orthorhombic Ta2WGe2Si4 (space group C222); LDA; density of states within about 0.2 eV of the Fermi level 0.237 states/eV per atom
hexagonal NbAuAl (space group P-6m2); WC; density of states within about 0.2 eV of the Fermi level 0.642 states/eV per atom; mean Fermi velocity 2.855 10⁵ m/s; energy relative to the P63/mmc structure 36.35 meV/atom
orthorhombic TaW3Mo4 (space group Pmmm), biaxially strained by +1.5% in the (100) plane; AM05; density of states within about 0.2 eV of the Fermi level 0.547 states/eV per atom
NbIrCo (space group P63/mmc); optB86b-vdW; density of states within about 0.2 eV of the Fermi level 0.815 states/eV per atom
orthorhombic NbTa2W3 (space group Cmm2); LDA; density of states within about 0.2 eV of the Fermi level 0.684 states/eV per atom
cubic BaO2 (space group Fm-3m); WC (remark: doubtful: a missing or small moment may come from starting with too little spin, or none); density of states within about 0.2 eV of the Fermi level 2.874 states/eV per atom; mean Fermi velocity 1.262 10⁵ m/s
AuIn5 (space group P4/mmm); PBEsol; density of states within about 0.2 eV of the Fermi level 0.468 states/eV per atom
tetragonal NiAuSn (space group I4/mmm), under uniaxial strain of +1.5% in the [100] direction; SCAN+rVV10; density of states within about 0.2 eV of the Fermi level 0.665 states/eV per atom
RbF2 (space group I4/mmm); r2SCAN; density of states within about 0.2 eV of the Fermi level 1.411 states/eV per atom; mean Fermi velocity 1.173 10⁵ m/s
tetragonal TaNiIr2 (space group I-4m2); r2SCAN; density of states within about 0.2 eV of the Fermi level 1.139 states/eV per atom; mean Fermi velocity 2.066 10⁵ m/s
monoclinic Ni4TeS3 (space group Pm), under uniaxial strain of +1.5% in the [100] direction, other dimensions fixed; TM; density of states within about 0.2 eV of the Fermi level 0.749 states/eV per atom
ZrMoS3Te (space group P3m1); vdW-DF2; density of states within about 0.2 eV of the Fermi level 0.592 states/eV per atom